Relaxed structures from a DFT study of Te on Si's site next to interstitial O in Si (Fd-3m)

They can include metastable forms, forms that only their symmetry keeps from distorting, and reference structures, such as a clean host or a free molecule. Many lattices were held, and may come from another functional. Learned potentials proposed many of the starting structures, and made any amorphous part.

A supercell with the defect (1 O, 215 Si and 1 Te atoms, charge +1, net moment 1 μB), relaxed in HSE06:
217
Lattice="16.3327 0 0 0 0 16.3327 0 -16.3327 0" pbc="T T T"
Si 0.736 -4.795 0.626
Si 6.123 -15.651 0.679
Si 11.492 -15.581 0.672
Si 3.404 -12.927 0.682
Si 8.815 -12.902 0.683
Si 14.274 -12.882 0.698
Si 0.682 -10.202 0.682
Si 6.117 -10.205 0.681
Si 11.558 -10.192 0.684
Si 3.415 -7.497 0.677
Si 8.833 -7.491 0.681
Si 14.295 -7.49 0.676
Si 6.125 -4.764 0.678
Si 11.54 -4.793 0.686
Si 3.409 -2.049 0.657
Si 8.833 -2.037 0.681
Si 0.694 -15.523 0.807
Te 14.128 -2.017 0.843
Si 4.764 -14.29 2.041
Si 2.042 -11.561 2.043
Si 4.767 -8.848 2.046
Si 10.201 -8.838 2.046
Si 15.654 -8.845 2.044
Si 2.056 -6.136 2.043
Si 7.483 -6.12 2.041
Si 12.937 -6.125 2.035
Si 4.762 -3.401 2.039
Si 10.203 -3.391 2.037
Si 2.045 -0.686 2.034
Si 7.477 -0.675 2.045
Si 10.156 -14.25 2.066
Si 15.622 -14.197 2.112
Si 7.467 -11.553 2.05
Si 12.911 -11.538 2.059
Si 15.846 -3.557 2.202
Si 12.681 -0.443 2.29
Si 3.404 -15.654 3.4
Si 8.823 -15.645 3.416
Si 0.684 -12.881 3.448
Si 6.117 -12.925 3.407
Si 11.558 -12.914 3.414
Si 3.406 -10.206 3.404
Si 8.842 -10.201 3.406
Si 14.287 -10.191 3.413
Si 0.683 -7.486 3.4
Si 6.127 -7.484 3.401
Si 11.567 -7.476 3.402
Si 3.406 -4.762 3.4
Si 8.851 -4.762 3.399
Si 14.286 -4.793 3.431
Si 6.122 -2.042 3.401
Si 14.299 -15.583 3.479
Si 0.721 -2.014 3.452
Si 11.489 -2.047 3.485
Si 2.04 -14.292 4.765
Si 7.471 -14.282 4.774
Si 12.905 -14.251 4.816
Si 4.759 -11.567 4.768
Si 10.198 -11.557 4.773
Si 15.641 -11.541 4.79
Si 2.043 -8.848 4.762
Si 7.484 -8.843 4.765
Si 12.924 -8.835 4.769
Si 4.767 -6.125 4.759
Si 10.21 -6.118 4.763
Si 15.663 -6.138 4.779
Si 2.063 -3.408 4.785
Si 7.486 -3.401 4.759
Si 12.937 -3.391 4.77
Si 4.765 -0.681 4.766
Si 10.157 -0.659 4.816
Si 15.647 -0.673 4.787
Si 0.683 -15.645 6.135
Si 6.117 -15.649 6.13
Si 11.555 -15.645 6.149
Si 3.403 -12.933 6.126
Si 8.841 -12.925 6.129
Si 0.686 -10.203 6.131
Si 6.125 -10.208 6.123
Si 11.566 -10.2 6.129
Si 3.408 -7.489 6.117
Si 8.848 -7.484 6.123
Si 14.29 -7.488 6.136
Si 0.683 -4.763 6.128
Si 6.132 -4.768 6.116
Si 11.572 -4.76 6.122
Si 3.417 -2.039 6.139
Si 14.29 -2.036 6.141
Si 14.288 -12.904 6.158
Si 8.822 -2.045 6.15
Si 4.758 -14.291 7.492
Si 10.197 -14.282 7.5
Si 15.652 -14.286 7.494
Si 2.041 -11.575 7.486
Si 7.482 -11.566 7.488
Si 12.92 -11.554 7.505
Si 15.649 -8.861 7.481
Si 4.766 -8.85 7.482
Si 10.206 -8.842 7.488
Si 2.047 -6.133 7.476
Si 7.49 -6.125 7.482
Si 12.93 -6.119 7.488
Si 4.782 -3.405 7.479
Si 10.212 -3.401 7.486
Si 15.656 -3.404 7.489
Si 2.045 -0.679 7.489
Si 7.478 -0.673 7.495
Si 12.925 -0.675 7.496
Si 14.292 -15.651 8.849
Si 6.124 -12.932 8.847
Si 3.408 -10.218 8.84
Si 8.847 -10.207 8.846
Si 0.69 -7.514 8.819
Si 6.131 -7.491 8.84
Si 11.571 -7.483 8.845
Si 3.422 -4.776 8.824
Si 8.857 -4.767 8.839
Si 14.293 -4.764 8.846
Si 0.687 -2.045 8.842
Si 6.135 -2.047 8.838
Si 11.569 -2.042 8.85
Si 3.399 -15.652 8.854
Si 8.842 -15.649 8.856
Si 0.682 -12.932 8.854
Si 11.564 -12.926 8.857
Si 14.291 -10.206 8.855
Si 2.035 -14.295 10.218
Si 7.479 -14.291 10.213
Si 12.932 -14.29 10.209
Si 4.763 -11.576 10.207
Si 10.204 -11.566 10.212
Si 15.652 -11.569 10.209
Si 2.046 -8.863 10.197
Si 7.489 -8.848 10.206
Si 12.926 -8.848 10.205
Si 15.652 -6.172 10.159
Si 4.773 -6.134 10.199
Si 10.213 -6.124 10.204
Si 2.061 -3.419 10.174
Si 7.493 -3.407 10.191
Si 12.931 -3.401 10.208
Si 4.787 -0.683 10.184
Si 10.207 -0.681 10.208
Si 15.658 -0.681 10.199
Si 0.722 -4.852 11.478
Si 6.146 -4.777 11.55
Si 3.453 -2.07 11.517
Si 0.677 -15.669 11.576
Si 6.119 -15.654 11.572
Si 11.573 -15.654 11.568
Si 3.399 -12.933 11.571
Si 8.847 -12.934 11.568
Si 14.29 -12.927 11.569
Si 0.681 -10.211 11.567
Si 6.131 -10.218 11.563
Si 11.569 -10.206 11.567
Si 3.421 -7.514 11.552
Si 8.856 -7.487 11.563
Si 14.293 -7.497 11.557
Si 11.571 -4.761 11.566
Si 8.833 -2.04 11.553
Si 14.314 -2.05 11.561
Si 15.7 -3.505 12.8
Si 4.754 -14.294 12.936
Si 10.208 -14.292 12.933
Si 15.656 -14.28 12.933
Si 2.041 -11.568 12.929
Si 7.487 -11.575 12.929
Si 12.928 -11.561 12.93
Si 4.776 -8.864 12.926
Si 15.653 -8.852 12.924
Si 10.21 -8.847 12.928
Si 2.064 -6.161 12.908
Si 7.496 -6.133 12.924
Si 12.927 -6.135 12.917
Si 4.796 -3.42 12.908
Si 10.186 -3.407 12.908
Si 2.112 -0.702 12.859
Si 7.483 -0.68 12.925
Si 12.94 -0.687 12.926
Si 0.91 -2.301 14.062
Si 3.494 -4.852 14.249
Si 14.344 -4.795 14.236
Si 11.52 -2.013 14.25
Si 3.397 -15.669 14.294
Si 8.836 -15.645 14.288
Si 14.168 -15.525 14.278
Si 0.674 -12.918 14.297
Si 6.12 -12.932 14.291
Si 11.524 -12.881 14.288
Si 3.403 -10.211 14.29
Si 8.842 -10.203 14.286
Si 14.288 -10.202 14.289
Si 0.691 -7.498 14.279
Si 6.153 -7.513 14.281
Si 11.57 -7.487 14.29
Si 8.843 -4.763 14.289
Si 6.129 -2.046 14.283
O 16.233 -1.53 15.087
Si 12.769 -3.558 15.458
Si 2.038 -14.281 15.648
Si 10.191 -6.139 15.642
Si 15.662 -6.142 15.642
Si 2.172 -3.505 15.602
Si 7.482 -3.403 15.648
Si 4.773 -0.683 15.645
Si 7.479 -14.286 15.654
Si 12.861 -14.198 15.681
Si 4.762 -11.568 15.653
Si 15.648 -11.553 15.654
Si 10.182 -11.542 15.663
Si 2.046 -8.851 15.652
Si 7.488 -8.862 15.653
Si 12.927 -8.846 15.651
Si 4.813 -6.173 15.651
Si 10.185 -0.671 15.656
Si 15.504 -0.295 15.803
